Calculated properties

## vacant oxygen site near the boundary between the Al₂O₃ overlayer and gallium-terminated GaAs(001), 0.1 Å into the amorphous Al2O3 from interface 1, the upper cation-terminated (001) face of GaAs against Al2O3
TASK results
remark: one site in one model; shallow levels aren't counted; includes a wider rearrangement of the stack; a lower structure may be missing
stable charge state at the VBM of GaAs: 2 e
stable charge q at the GaAs conduction-band edge Fermi level position: 0.00 e